DFT results

[r2SCAN-D4//ωB97X-D3(BJ)] gaseous Ta(OEt)2⁻, triplet, anion of: diethoxotantalum (remark: the singlet is spin-contaminated, so the true gap is probably about twice this; a ground state's spin is unsure): electronic energy of the singlet relative to the triplet = -0.07 eV
[PBE0-D3(BJ)//ωB97X-D3(BJ)] gaseous ReF6⁻, triplet, anion of: rhenium hexafluoride (remark: the singlet is spin-contaminated, so the true gap is probably about twice this): electronic energy of the singlet relative to the triplet = 0.39 eV
[PBE0-D3(BJ)//ωB97X-D3(BJ)] gaseous MoMeCl4⁻, triplet, anion of: tetrachloro(methyl)molybdenum (remark: the singlet is spin-contaminated, so the true gap is probably about twice this): electronic energy of the singlet relative to the triplet = 0.37 eV
[B2GP-PLYP-D3(BJ)//ωB97X-D3(BJ)] gaseous Si(OSiH3)⁻, triplet, anion of: (siloxo)silicon (remark: the singlet is spin-contaminated, so the true gap is probably about twice this): electronic energy of the singlet relative to the triplet = 0.21 eV
[B2GP-PLYP-D3(BJ)//ωB97X-D3(BJ)] gaseous RuH(CO)⁻, triplet, anion of: carbonylhydridoruthenium (remark: the singlet is spin-contaminated, so the true gap may differ much; a ground state's spin is unsure; spin-contaminated): electronic energy of the singlet relative to the triplet = 0.23 eV
[ωB97M-V//ωB97X-D3(BJ)] gaseous RhF2(NH2), name: amidodifluororhodium (remark: a ground state's spin is unsure): electronic energy of the singlet relative to the triplet = 0.14 eV
[B2GP-PLYP-D3(BJ)//ωB97X-D3(BJ)] gaseous Nb(NtBu)(NEt2), name: (tert-butylimido)(diethylamido)niobium (remark: the singlet is spin-contaminated, so the true gap may differ much; a ground state's spin is unsure): electronic energy of the singlet relative to the triplet = 0.04 eV
[r2SCAN-D4//ωB97X-D3(BJ)] gaseous Ru(O)H⁻, triplet, anion of: hydridooxoruthenium (remark: the singlet is spin-contaminated, so the true gap is probably about twice this; a ground state's spin is unsure): electronic energy of the singlet relative to the triplet = 0.29 eV
[ωB97M-V//ωB97X-D3(BJ)] gaseous TiCl(NMe2), name: chloro(dimethylamido)titanium (remark: the singlet is spin-contaminated, so the true gap is probably about twice this): electronic energy of the singlet relative to the triplet = 0.31 eV
[ωB97M-V//ωB97X-D3(BJ)] gaseous Ta(OH)2⁻, triplet, anion of: dihydroxotantalum (remark: the singlet is spin-contaminated, so the true gap is probably about twice this): electronic energy of the singlet relative to the triplet = 0.36 eV
[r2SCAN-D4//ωB97X-D3(BJ)] gaseous TiI3⁻, triplet, anion of: titanium triiodide (remark: the singlet is spin-contaminated, so the true gap is probably about twice this): electronic energy of the singlet relative to the triplet = 0.36 eV
[PBE0-D3(BJ)//ωB97X-D3(BJ)] gaseous WI5⁻, triplet, anion of: tungsten pentaiodide (remark: the singlet is spin-contaminated, so the true gap is probably about twice this): electronic energy of the singlet relative to the triplet = 0.33 eV
[PBE0-D3(BJ)//ωB97X-D3(BJ)] gaseous IrF(NH2)⁺, triplet, cation of: amidofluoroiridium (remark: the singlet is spin-contaminated, so the true gap is probably about twice this): electronic energy of the singlet relative to the triplet = 0.25 eV
[PBE0-D3(BJ)//ωB97X-D3(BJ)] gaseous VOF2⁻, triplet, anion of: difluorooxovanadium (remark: the singlet is spin-contaminated, so the true gap may differ much): electronic energy of the singlet relative to the triplet = 0.30 eV
[ωB97M-V//ωB97X-D3(BJ)] gaseous V(NEtMe)2⁺, triplet, cation of: bis(ethylmethylamido)vanadium (remark: the singlet is spin-contaminated, so the true gap is probably about twice this): electronic energy of the singlet relative to the triplet = 0.44 eV
[B2GP-PLYP-D3(BJ)//ωB97X-D3(BJ)] gaseous TiCp2, name: bis(cyclopentadienyl)titanium (remark: the singlet is spin-contaminated, so the true gap is probably about twice this): electronic energy of the singlet relative to the triplet = 0.27 eV